Computed values

According to transition-state theory on r2SCAN+rVV10 (no better than guessing on published processes), the initial uptake of tris(tert-butoxy)(hydroxy)silane with no inhibitor on pristine Cu(111) compared to a-SiO2 with a surface OH density of 4.1 per nm² (precursor at 10 Pa) (remark: this method missed its lab check on sticking probabilities; first steps on ideal surfaces, not a film's selectivity; one patch of a glass that a learned potential made; the limits are for a further step that takes 1 s or no time; the slab has a lower form; this approach missed its lab check on selectivity) has a lower limit of the common logarithm of the Cu(111)-to-SiO2 uptake-rate ratio at 150 °C of -0.1, a lower limit of the common logarithm of the Cu(111)-to-SiO2 uptake-rate ratio at 250 °C of 4.2, a lower limit of the common logarithm of the Cu(111)-to-SiO2 uptake-rate ratio at 350 °C of 3.9, an upper bound on log10 of the uptake-rate ratio, Cu(111) to SiO2, at 150 °C of 4.1, an upper bound on log10 of the uptake-rate ratio, Cu(111) to SiO2, at 250 °C of 5.6 and an upper bound on log10 of the uptake-rate ratio, Cu(111) to SiO2, at 350 °C of 5.7.